Computed values

Pb2SnTiO6 (P21/c), -1.5% biaxial strain in the (001) plane by GGA-PBEsol -> direction-averaged hole mass mh (harmonic mean) 0.664 m_0, ΔE vs. the undeformed cell 5.740 meV atom⁻¹, average in-plane stress (tensile positive) -4.928 GPa